Within HSE06 ΔSCF on r²SCAN+rVV10 geometries, a C atom (in a molecule with no bond to the surface; bonded to 3 H and N; one of 4 alike) of intact adsorbed Mo(NtBu)2(NMe2)2 on silanol-terminated SiO2 (α-cristobalite, (101) face) with 4.9 single ≡Si–OH sites per nm² (θ = 0.61 nm⁻²) (remark: not checked against measurements) is found to have a core-level C 1s binding-energy shift (relative to C bonded to 3 H and N in gaseous Mo(NtBu)2(NMe2)2) of 0.49 eV.
A C atom (bonded to H, 2 C and Hf; one of 8 alike) of intact adsorbed Hf(MeCp)2Me(OMe) on (-111)-oriented monoclinic HfO2 after surface hydroxylation (2.3 × 10¹⁴ terminal and 2.3 × 10¹⁴ bridging OH groups/cm²) (θ = 0.76 nm⁻²) was studied in r²SCAN ΔSCF on r²SCAN+rVV10 geometries (remark: not checked against measurements), where its core-level C 1s binding-energy shift (relative to C bonded to H, 2 C and Hf in gaseous Hf(MeCp)2Me(OMe), a mean over 8 such atoms) equals -0.25 eV, its initial-state part of the C 1s shift (relative to C bonded to H, 2 C and Hf in gaseous Hf(MeCp)2Me(OMe), a mean over 8 such atoms) equals 0.56 eV and its final-state (screening) part of the C 1s shift (relative to C bonded to H, 2 C and Hf in gaseous Hf(MeCp)2Me(OMe), a mean over 8 such atoms) equals -0.81 eV.
Within HSE06 ΔSCF, a C atom (bonded to 1 C at 1.31 Å and 2 Si at 1.83 Å; bonded to the added C; 6.0 Å into the 4H-SiC from the interface at the Si face (0001) of 4H-SiC) at interstitial C (charge +1; spin moment 1 μB; 6.8 Å into the 4H-SiC from the interface at the Si face (0001) of 4H-SiC) in a stack of SiO2 on polar 4H-SiC surfaces (remark: atoms' shifts narrowly missed their lab check; one small model of the interface; the mean of any spin-split line) is found to have a core-level C 1s binding-energy shift (relative to the mean line inside the 4H-SiC without the defect) of 1.01 eV.
Within RPBE ΔSCF on r²SCAN+rVV10 geometries, a C atom (in C9H24HfN3; bonded to 2 H, N and C; one of 3 alike) of reacted Hf(NEtMe)4 (split into C9H24HfN3 (on Mo and O) and C3H8N (on Mo)) on Mo(110) with one threefold-site O atom per two top-layer Mo atoms (2×1 periodicity) (θ = 0.55 nm⁻²) (remark: not checked against measurements; other products may be lower; the hole is probably overscreened in this small cell; a charge-transfer final state, so the main line may lie higher) is found to have a core-level C 1s binding-energy shift (relative to C bonded to 2 H, N and C in gaseous Hf(NEtMe)4, after adding the adsorbate-free surface's work function) of 0.15 eV.
Within HSE06 ΔSCF on r²SCAN+rVV10 geometries, a C atom (bonded to 3 H and Si; one of 3 alike) of intact adsorbed SiMe4 on pristine (0001) facet of β-phase Si3N4 (θ = 0.67 nm⁻²) (remark: not checked against measurements; the surface is metastable, as it has a lower form; at best metastable, as a reacted form is lower) is found to have a core-level C 1s binding-energy shift (relative to C bonded to 3 H and Si in gaseous SiMe4) of 0.46 eV.
A C atom (in C4H12N2Zr; bonded to 3 H and N; one of 4 alike) of the adsorbed product of the step O-H* + O-Zr(NMe2)3* → (O)2Zr(NMe2)2* + HNMe2 (earlier: Zr(NMe2)4 binds at O-H and loses NMe2 as HNMe2) on hydroxyl-terminated hexagonal La2O3(0001) with a surface OH density of 10.0 nm⁻² (θ = 0.83 nm⁻²) was studied in PBEsol ΔSCF on r²SCAN+rVV10 geometries (remark: not checked against measurements; one of several forms of this termination; the surface is metastable, as it has a lower form; the product may have lower forms; a little less sure, as it converged slowly), where its core-level C 1s binding-energy shift (relative to C bonded to 3 H and N in gaseous Zr(NMe2)4, a mean over 8 such atoms) equals -1.78 eV.
Within PBEsol ΔSCF on r²SCAN+rVV10 geometries, a C atom (bonded to 3 H and C; one of 6 alike) of intact adsorbed SiH2(NHtBu)2 on bare Si(100) slab with p(2×2) dimer buckling (θ = 0.42 nm⁻²) (remark: not checked against measurements; at best metastable, as a reacted form is lower) is found to have a core-level C 1s binding-energy shift (relative to C bonded to 3 H and C in gaseous SiH2(NHtBu)2) of -0.62 eV.
Within RPBE ΔSCF on r²SCAN+rVV10 geometries, a C atom (bonded to 3 H and N; one of 8 alike) of intact adsorbed Ti(NMe2)4 on uncovered (110) face of tungsten (θ = 0.88 nm⁻²) (remark: not checked against measurements; at best metastable, as a reacted form is lower; the hole is probably overscreened in this small cell; a charge-transfer final state, so the main line may lie higher) is found to have a core-level C 1s binding-energy shift (relative to C bonded to 3 H and N in gaseous Ti(NMe2)4, a mean over 8 such atoms, after adding the adsorbate-free surface's work function) of 0.04 eV.